First-principles data

r²SCAN, with independent particles predicts that Be4GeSi (Cmmm) (gap: HSE06, wavelength: 365, period: 100, width: 30, height: 150) has a film RI at 365 nm of 3.88 and an extinction coefficient k of the film at 365 nm of 4.02.